{"formula": "orthorhombic TiAs2", "sg": "Pnma", "xc": "DFT-r2SCAN", "ΔE_f [eV/atom]": -0.69}
{"formula": "monoclinic Pu2Br8F", "sg": "C2/m", "xc": "r2SCAN+rVV10", "ΔE_f [eV/atom]": -1.53}
{"formula": "triclinic C7H10Al3FNO12P3", "sg": "P-1", "xc": "r2SCAN+rVV10", "ΔE_f [eV/atom]": -1.54}
{"formula": "orthorhombic EuPu2H8", "sg": "Immm", "xc": "DFT-r2SCAN", "ΔE_f [eV/atom]": -0.61}
{"formula": "tetragonal MnFeSi2", "sg": "P4/mmm", "xc": "DFT-r2SCAN", "ΔE_f [eV/atom]": -0.21}
{"formula": "orthorhombic SmRh2Sn4", "sg": "Pnma", "xc": "DFT-r2SCAN", "ΔE_f [eV/atom]": -0.65}
{"formula": "monoclinic Fe2Ni6Ga", "sg": "C2/m", "xc": "DFT-r2SCAN", "ΔE_f [eV/atom]": -0.15}
{"formula": "hexagonal Ta2Cu3Ge", "sg": "P6_3/mmc", "xc": "DFT-r2SCAN", "ΔE_f [eV/atom]": -0.11}